[r2SCAN+rVV10 with HSE06 band edges] hexagonal WSe2(0001)/tetragonal AuI(001) stack: barrier height for holes going from the film to the substrate = 0.147 eV, barrier height for electrons going from the substrate to the film = -0.540 eV
[r2SCAN+rVV10 with HSE06 band edges] cubic NaBr(100)/tetragonal MgSiAs2(001) stack: barrier height for holes going from the film to the substrate = -3.02 eV, barrier height for electrons going from the substrate to the film = 0.565 eV
[r2SCAN+rVV10 with HSE06 band edges] Fm-3m RbCl(100) on F-43m ZnTe(110): barrier height for holes going from the film to the substrate = -2.62 eV, barrier height for electrons going from the substrate to the film = 1.64 eV
[r2SCAN+rVV10 with HSE06 band edges] orthorhombic LaOS(201)/rhombohedral GeTe(11-20) stack: barrier height for holes going from the film to the substrate = -1.36 eV, barrier height for electrons going from the substrate to the film = 0.452 eV
[r2SCAN+rVV10 with HSE06 band edges] orthorhombic YAlO3(110)/rhombohedral Ga2O3(0001) stack: barrier height for holes going from the film to the substrate = -0.549 eV, barrier height for electrons going from the substrate to the film = 2.17 eV
[r2SCAN+rVV10 with HSE06 band edges] P-3m1 SrMg2Sb2(10-11) on Pmc21 ScAlN2(100) [wurtzite (11-20)]: barrier height for holes going from the film to the substrate = 0.656 eV, barrier height for electrons going from the substrate to the film = -2.26 eV
[r2SCAN+rVV10 with HSE06 band edges] orthorhombic ScAlO3(001)/monoclinic HfS3(001) stack: barrier height for holes going from the film to the substrate = -0.375 eV, barrier height for electrons going from the substrate to the film = 4.22 eV
[r2SCAN+rVV10 with HSE06 band edges] P42/mnm GeO2(100) on P-4m2 HgCdTe2(100) [zincblende (110)]: barrier height for holes going from the film to the substrate = -3.93 eV, barrier height for electrons going from the substrate to the film = -0.614 eV
[r2SCAN+rVV10 with HSE06 band edges] trigonal HfS2(0001)/hexagonal Ca5P3O12F(0001) stack: barrier height for holes going from the film to the substrate = 0.627 eV, barrier height for electrons going from the substrate to the film = -5.07 eV
[r2SCAN+rVV10 with HSE06 band edges] cubic BaSe(100)/tetragonal MnF2(100) stack, coincidence cell 2: barrier height for holes going from the film to the substrate = 1.55 eV, barrier height for electrons going from the substrate to the film = -0.602 eV
[r2SCAN+rVV10 with HSE06 band edges] InSe(0001) [P63/mmc]/cubic Si(111) stack: barrier height for holes going from the film to the substrate = 0.876 eV, barrier height for electrons going from the substrate to the film = 0.882 eV
[r2SCAN+rVV10 with HSE06 band edges] Pm-3m BaSnO3(100) on P4/nmm ThOTe(001): barrier height for holes going from the film to the substrate = -0.447 eV, barrier height for electrons going from the substrate to the film = 1.60 eV
[r2SCAN+rVV10 with HSE06 band edges] cubic SrO(100)/cubic BaSnO3(100) stack: barrier height for holes going from the film to the substrate = -0.756 eV, barrier height for electrons going from the substrate to the film = 1.43 eV
[r2SCAN+rVV10 with HSE06 band edges] cubic KZnF3(110)/trigonal Ba3MgNb2O9(10-12) stack, coincidence cell 3: barrier height for holes going from the film to the substrate = -1.54 eV, barrier height for electrons going from the substrate to the film = 0.575 eV
[r2SCAN+rVV10 with HSE06 band edges] Fm-3m Ar(110) on Ia-3 Lu2O3(110): barrier height for holes going from the film to the substrate = -5.21 eV, barrier height for electrons going from the substrate to the film = -0.511 eV
[r2SCAN+rVV10 with HSE06 band edges] cubic MgSe(100)/hexagonal MgTe(11-20) stack: barrier height for holes going from the film to the substrate = -0.134 eV, barrier height for electrons going from the substrate to the film = -0.710 eV